{"compound": "trigonal Ca1 F6 Mn1", "space_group": "P312", "method": "PBEsol", "largest on-site spin moment [μ_B]": 2.481}
{"compound": "orthorhombic Co2 Ni1 O4", "space_group": "Imma", "method": "HSE06", "largest on-site spin moment [μ_B]": 2.534}
{"compound": "Sr4IrO6", "space_group": "R-3c", "method": "BEEF-vdW", "largest on-site spin moment [μ_B]": 0.590}
{"compound": "monoclinic Ca1 F5 Mn1", "space_group": "C2/c", "method": "TASK", "remark": "not the ground state", "largest on-site spin moment [μ_B]": 3.847}
{"compound": "Ag1 Ga2 S5 Sb1", "system": "Ru-on-Sb substitution (Ru(Sb)) in a sheet, 1 in 4", "method": "r2SCAN", "largest on-site spin moment [μ_B]": 0.122}
{"compound": "trigonal Ba1 Mn1 P2 Se8", "space_group": "P3̄", "method": "r2SCAN", "largest on-site spin moment [μ_B]": 3.421}
{"compound": "LuF3", "space_group": "Pm-3m", "system": "neutral F vacancy, 32-atom cell", "method": "r²SCAN+D3(BJ)-ATM", "remark": "doubtful: the result may have an error that comes from the set-up or the analysis", "largest on-site spin moment [μ_B]": 0.045}
{"compound": "monoclinic Ni2 O7 P1 V1", "space_group": "Cm", "method": "HLE17", "largest on-site spin moment [μ_B]": 1.631}